Simulation summary

| Formula | System | Theory | Si–Sb(leaving group) distance [Å] | Imaginary frequency magnitude [cm-1] |
|---|---|---|---|---|
| second transition state in the aqueous cleavage of the Si-Sb bond of Si(OH)3-SbH2 (a cluster model of antimony-doped silicon) by water | 3 further explicit waters, in pure water, associative path; at this point: Si-Sb breaks and H transfer | B3LYP-D4/C-PCM | 3.309 | 94 |